Calculations on the P(Te) defect in AlCuSeTe (Cc) (1 in 10) with r2SCAN+D4+SOC (remark: doubtful: it includes the strain energy of another functional's geometry) yield a substitution energy of 0.49 eV.